Simulation summary

With strained cells' levels (r2SCAN, without spin-orbit coupling), we obtain for Bi2Mg4O9 (space group P-3c1) an electrons' deformation potential of 3.1 eV.